Computed values

PET-MAD-S 1.6 (machine-learned potential) predicts that CdBe<sub>3</sub>S<sub>3</sub>Se (Amm2) has a volume of 17.8 Å³ per atom.
PBEsol+DMFT predicts that Co7Pd (P-6m2) (-0.5% biaxial strain in the (10-10) plane) has a largest lasting moment of a d shell in the paramagnet of 0.877 μB, a largest instantaneous moment of a d shell of 1.647 μB and a mass enhancement of the quasiparticles of 2.303.
DFT-LDA predicts that C4H21NO6 (P21/m) (at 1 GPa) (remark: doubtful: the cell isn't fully relaxed) has a mean electron mass of 1.99 electron masses.
HSE06 hybrid DFT predicts that SnBiTe<sub>3</sub> (P2<sub>1</sub>/m) has a density of states within about 0.2 eV of the Fermi level of 0.320 states/eV per atom.
r2SCAN+D3(BJ) predicts that Hf<sub>2</sub>ZrSe<sub>4</sub>Te<sub>2</sub> (P-3m1) has a volume of 27.1 Å³ per atom.
DFT (PBEsol) gives KNbS2 (P-6m2) a bulk modulus of 78 GPa.
MACE-MPA-0 (machine-learned potential) gives Ti<sub>7</sub>CoCu<sub>8</sub> (Pmm2) (+1.5% uniaxial strain along [001]) a volume of 14.1 Å³ per atom.
DFT (PBEsol) gives Y<sub>4</sub>Pd<sub>2</sub>ZnGa (R-3m) (on the lattice of Y4Cu2ZnGa) a density of states within about 0.2 eV of the Fermi level of 0.625 states/eV per atom, a shear modulus (Hill average) of 32.31 GPa, a Young's modulus (Hill average) of 86.53 GPa, an elastic constant C11 of 137.1 GPa, an elastic constant C12 of 68.61 GPa and an elastic constant C13 of 63.89 GPa.